Computed values

(100) SrMgPdSi2 surface (#119), thickness t = 6.3 Å by LDA => density of states within about 0.2 eV of the Fermi level 0.407 states/eV per atom
(100) Mg2Rh2Si surface (#127), thickness t = 9.1 Å by PBEsol => density of states within about 0.2 eV of the Fermi level 0.539 states/eV per atom
cadmium oxide (CdO) (#225), (001)-oriented surface, thickness t = 16.5 Å by PBEsol+SOC => density of states within about 0.2 eV of the Fermi level 0.224 states/eV per atom
Cr3N2, (0001)-oriented film, around 7 angstroms thick, outermost nitrogen swapped out for phosphorus by HSE03 => density of states within about 0.2 eV of the Fermi level 0.958 states/eV per atom
Ta2TiPt2Se10 (#8), ultrathin sheet, 2-layer by LDA => density of states within about 0.2 eV of the Fermi level 0.335 states/eV per atom
Mg3Rh2Cu (#123) by PBEsol => density of states within about 0.2 eV of the Fermi level 0.336 states/eV per atom, shear modulus (Hill average) 52.49 GPa, Young's modulus (Hill average) 135.5 GPa, elastic constant C11 146.9 GPa, elastic constant C12 96.83 GPa, elastic constant C13 78.45 GPa
(11-20) Cr4GeC2As surface (#187), thickness t = 5.9 Å by HSE06 => density of states within about 0.2 eV of the Fermi level 0.230 states/eV per atom, spin polarisation near the Fermi level 15.51 %, largest spin moment on one atom 2.648 μB
(100) Ru3Rh surface (#44), thickness t = 8.1 Å by r2SCAN => density of states within about 0.2 eV of the Fermi level 1.453 states/eV per atom
(110) Pd3CuGa2 surface (#123), thickness t = 8.9 Å by LDA => density of states within about 0.2 eV of the Fermi level 0.391 states/eV per atom
LaAu2ZnGa2 (P-3m1), (11-20) surface, 8.7 Å film by LDA (VWN) => density of states within about 0.2 eV of the Fermi level 0.668 states/eV per atom
(11-20) V4GeSiN2 surface (#187), thickness t = 5.9 Å by HSE12s => density of states within about 0.2 eV of the Fermi level 0.514 states/eV per atom
(010) Ta5Co surface (#65), thickness t = 6.6 Å by r2SCAN => density of states within about 0.2 eV of the Fermi level 1.022 states/eV per atom
TiAsS4 (#10), ultrathin sheet, 2-layer by HSE06+D3(BJ) => density of states within about 0.2 eV of the Fermi level 0.210 states/eV per atom
CoPdNi4 (P3m1), (11-20) surface, 7.6 Å film by HSE06 (remark: doubtful: the run may have ended in a false, metastable or unconverged electronic or spin state) => density of states within about 0.2 eV of the Fermi level 0.205 states/eV per atom, spin polarisation near the Fermi level -3.97 %, largest spin moment on one atom 2.222 μB
Fe10Si, (100)-oriented film, approximately 10 Å thick by r2SCAN => density of states within about 0.2 eV of the Fermi level 0.659 states/eV per atom, spin polarisation near the Fermi level -52.33 %, largest spin moment on one atom 3.082 μB
Nb5W4Al (#123) by r2SCAN => density of states within about 0.2 eV of the Fermi level 0.453 states/eV per atom